Calculated properties

formula & symmetry & method & result \\
\hline
Sr$_{6}$CuRu$_{2}$O$_{12}$ & C2/m & r²SCAN & average on-site force constant of Sr 108 N/m; average on-site force constant of Cu 185 N/m; average on-site force constant of Ru 575 N/m; average on-site force constant of O 161 N/m \\
BiAsSe & Pnma & r2SCAN+rVV10 & average on-site force constant of Bi 93 N/m; average on-site force constant of As 117 N/m; average on-site force constant of Se 81 N/m \\
C$_{6}$H$_{12}$MnN$_{8}$O$_{2}$ & C2/c & r2SCAN+rVV10 & average on-site force constant of Mn 141 N/m; average on-site force constant of C 805 N/m; average on-site force constant of O 529 N/m; average on-site force constant of N 671 N/m; average on-site force constant of H 229 N/m \\
CrO(OH) & Pmn21 & r2SCAN+U & average on-site force constant of Cr 371 N/m; average on-site force constant of O 304 N/m; average on-site force constant of H 172 N/m \\
Sc2Te3 & P21/m & r2SCAN+rVV10 & average on-site force constant of Sc 103 N/m; average on-site force constant of Te 91 N/m \\
neodymium dioxymonocyanamide & P$\bar{3}$m1 & r²SCAN & average on-site force constant of Nd 228 N/m; average on-site force constant of C 855 N/m; average on-site force constant of O 170 N/m; average on-site force constant of N 479 N/m \\
ZrPtAl & P$\bar{6}$2m & r²SCAN & average on-site force constant of Zr 126 N/m; average on-site force constant of Pt 145 N/m; average on-site force constant of Al 128 N/m \\
Mn$_{3}$Ni$_{2}$ & P4/mmm & r²SCAN & average on-site force constant of Mn 137 N/m; average on-site force constant of Ni 141 N/m \\
CuCoV$_{4}$O$_{12}$ & P1 & r2SCAN+U & average on-site force constant of Cu 155 N/m; average on-site force constant of Co 164 N/m; average on-site force constant of V 739 N/m; average on-site force constant of O 249 N/m \\
Ga$_{5}$As$_{3}$S$_{3}$ & Pmm2 & r²SCAN & average on-site force constant of Ga 166 N/m; average on-site force constant of As 196 N/m; average on-site force constant of S 134 N/m \\
Ca$_{3}$CoScO$_{6}$ & R$\bar{3}$c & r2SCAN+U & average on-site force constant of Ca 132 N/m; average on-site force constant of Co 500 N/m; average on-site force constant of Sc 310 N/m; average on-site force constant of O 187 N/m \\
Bi$_{2}$FeInO$_{6}$ & R3 & r2SCAN+U & average on-site force constant of Bi 178 N/m; average on-site force constant of Fe 217 N/m; average on-site force constant of In 271 N/m; average on-site force constant of O 149 N/m \\
BaB2S6 & Cmce & r²SCAN & average on-site force constant of Ba 46 N/m; average on-site force constant of B 255 N/m; average on-site force constant of S 184 N/m \\
ordered Mg$_{0.5}$Hg$_{0.5}$S & Cm & r²SCAN & average on-site force constant of Mg 109 N/m; average on-site force constant of Hg 69 N/m; average on-site force constant of S 119 N/m \\
Rb2Hg2PdBr8 & C2/m & r2SCAN+rVV10 & average on-site force constant of Rb 26 N/m; average on-site force constant of Hg 109 N/m; average on-site force constant of Pd 190 N/m; average on-site force constant of Br 68 N/m \\
Ba2CoGe2O7 & P-421m & r2SCAN+U & average on-site force constant of Ba 99 N/m; average on-site force constant of Co 195 N/m; average on-site force constant of Ge 579 N/m; average on-site force constant of O 224 N/m \\
C4H3AgN2O & P21/c & r2SCAN+rVV10 & average on-site force constant of Ag 81 N/m; average on-site force constant of C 823 N/m; average on-site force constant of O 398 N/m; average on-site force constant of N 601 N/m; average on-site force constant of H 234 N/m \\
V$_{2}$P$_{4}$S$_{13}$ & P$\bar{1}$ & r2SCAN+rVV10 & average on-site force constant of V 178 N/m; average on-site force constant of P 363 N/m; average on-site force constant of S 165 N/m \\
ZnPSeS$_{2}$ & C2/m & r2SCAN+rVV10 & average on-site force constant of Zn 51 N/m; average on-site force constant of P 352 N/m; average on-site force constant of Se 134 N/m; average on-site force constant of S 148 N/m \\
epsilon-tantalum mononitride & P$\bar{6}$2m & r²SCAN & average on-site force constant of Ta 429 N/m; average on-site force constant of N 318 N/m \\
K2Bi8Se13 & C2/m & r2SCAN+rVV10 & average on-site force constant of K 27 N/m; average on-site force constant of Bi 88 N/m; average on-site force constant of Se 76 N/m \\
Rb$_{4}$CdBr$_{6}$ & R$\bar{3}$c & r2SCAN+rVV10 & average on-site force constant of Rb 29 N/m; average on-site force constant of Cd 69 N/m; average on-site force constant of Br 40 N/m \\
Cs2H2P2O7 & C2/c & r²SCAN & average on-site force constant of Cs 31 N/m; average on-site force constant of H 182 N/m; average on-site force constant of P 1027 N/m; average on-site force constant of O 379 N/m \\
manganese difluoride & Pbcn & r2SCAN+U & average on-site force constant of Mn 164 N/m; average on-site force constant of F 93 N/m \\